Computed values

Y2Pd3ZnGe4 in P-4m2 by DFT-r2SCAN → formation energy from the elements -0.74 eV/atom
Ba4MgAu3 in Pmm2 by DFT-r2SCAN → formation energy from the elements -0.58 eV/atom
LaAl6 in P4/nbm by DFT-r2SCAN → formation energy from the elements -0.21 eV/atom
La3YbCu2O8 in P4mm by r2SCAN+U → formation energy from the elements -2.87 eV/atom
BaGa2TeO6 in C2/c by DFT-r2SCAN → formation energy from the elements -2.02 eV/atom
GaPoCl in Pnnm by r2SCAN+rVV10 → formation energy from the elements -0.79 eV/atom
SrGaF6 in R-3m by DFT-r2SCAN → formation energy from the elements -2.97 eV/atom
MgHfNiCu in F-43m by DFT-r2SCAN → formation energy from the elements -0.22 eV/atom
Cu3Fe4AmO12 in Im-3 by r2SCAN+U → formation energy from the elements -1.55 eV/atom
DyErO2Te in P21/m by DFT-r2SCAN → formation energy from the elements -3.31 eV/atom
Sr8ON3 in P63mc by r2SCAN+rVV10 → formation energy from the elements -0.95 eV/atom
Y3Pd2In in P4/mmm by DFT-r2SCAN → formation energy from the elements -0.80 eV/atom
GaGe2Si in I-42d by DFT-r2SCAN → formation energy from the elements 0.10 eV/atom
FrK2Au3Bi2 in R-3m by r2SCAN+rVV10 → formation energy from the elements -0.42 eV/atom
CsCmS4 in P4/nbm by r2SCAN+rVV10 → formation energy from the elements -1.41 eV/atom
Ta2Nb5Al in I4/mmm by DFT-r2SCAN → formation energy from the elements -0.06 eV/atom